## amorphous SiO2 with 4.1 OH per nm², reaction OH* + PhCOOH → C7H5O2* + H2O (PhCOOH = benzoic acid), 1.45 nm² cell, gas at 10 Pa
transition-state theory on r2SCAN+rVV10 results
remark: not checked against measurements; one patch of a glass that a learned potential made; the slab has a lower form; with estimated vibrations
activation energy from the local Arrhenius slope for gaseous product desorption at 250 °C: 0.59 eV
log10 of the frequency factor for desorption of the gaseous product in s⁻¹ at 250 °C: 15.4
log10 of the desorption rate constant of the gaseous product in s⁻¹ at 250 °C: 9.7

## a-Si$_{3}$N$_{4}$ slab terminated by NH$_{2}$ (4.3 nm⁻²) and NH (4.3 nm⁻²), reaction N-H* + HfCl4 → N-HfCl3* + HCl at a full inhibitor layer of methanesulfonic acid (bound by MeSO3H + NH2* → CH3SO3* + NH3; 3.4 per nm²), less one molecule per cell,, 1.16 nm² surface unit cell, gas-phase pressure of 10 Pa
transition-state theory on HSE06-D3(BJ)//r2SCAN+rVV10 results
remark: not checked against measurements; its edge-sharing tetrahedra may be unusually reactive; one patch of a glass that a learned potential made; the slab has a lower form; with estimated vibrations
activation energy from the local Arrhenius slope for gaseous product desorption at 250 °C: 0.42 eV
log10 of the desorption rate constant of the gaseous product in s⁻¹ at 250 °C: 11.7